Simulation summary

[rev-vdW-DF2//r2SCAN+rVV10] clean W(110) surface, WOCl4 adsorbed on a full inhibitor layer of butanethiol (bound by BuSH → C4H9* + S* + ½ H2; 2.7 per nm²), less one molecule per cell,, 1.48 nm² periodic slab model (remark: not checked against measurements): molecular adsorption energy (negative if bound) = -3.56 eV
[ωB97M-V//r2SCAN+rVV10] amorphous Si3N4 with 4.3 NH2 and 4.3 NH per nm², bis(ethylcyclopentadienyl)ruthenium adsorbed on a full inhibitor layer of methanesulfonic acid (bound by MeSO3H + NH2* → CH3SO3* + NH3; 3.4 per nm²), less one molecule per cell,, 1.16 nm² cell (remark: not checked against measurements; one patch of a glass that a learned potential made; the slab has a lower form): molecular adsorption energy (negative if bound) = -1.03 eV
[rev-vdW-DF2//r2SCAN+rVV10] clean Ru(0001) surface, HfI4 adsorbed on a full inhibitor layer of acetic acid (bound by AcOH → C2H3O2* + ½ H2; 7.6 per nm²), 1.57 nm² periodic slab model (remark: not checked against measurements): molecular adsorption energy (negative if bound) = -0.42 eV
[optB88-vdW//r2SCAN+rVV10] amorphous Al2O3 with 7.2 OH per nm², (benzene)(1,3-cyclohexadiene)ruthenium adsorbed, 1.11 nm² cell (remark: not checked against measurements; includes a surface proton's move; one patch of a glass that a learned potential made; the slab has a lower form): molecular adsorption energy (negative if bound) = -1.11 eV